Simulation summary

Crystal, Symmetry, System, Method, Remark, Theoretical band gap [eV], expt.
Tb₃₂ZnPo₃₁, Pm-3m, -, r2SCAN+rVV10, 4f levels left out, 0.00, -
OsMo₇Se₁₆, P1, -, hybrid DFT (HSE06), -, 0.72, -
ScAlO₃ perovskite, Pnma, -, PBE0, -, 7.38, -
ZrMnGe, Pnma, -, DFT (r2SCAN), -, 0.00, -
perovskite LaInO₃, -, -, hybrid DFT (HSE06), -, 4.38, -
LiSr₂ReO₆, I4/m, -, hybrid DFT (HSE06), -, 3.41, -
Y4In2N, I4/mmm, -, r2SCAN+rVV10, -, 0.00, -
monoclinic ScOF, P21/c, -, hybrid DFT (HSE06), -, 6.41, -
AgZnGaS₃, Cm, -, DD-r2SCANH with spin-orbit coupling, -, 2.33, -
ordered Mg₀.₆Hg₀.₄Se, I-4m2, -, hybrid DFT (HSE06), -, 1.45, -
SnIr2O6, P-31m, -, r2SCAN+rVV10, -, 0.00, -
CuAu-ordered InGaSb2, P-4m2, start: HSE06, GW (G0W0@HSE06), -, 0.49, "Ga0.5In0.5Sb (alloy, F-43m): band gap 0.34 eV"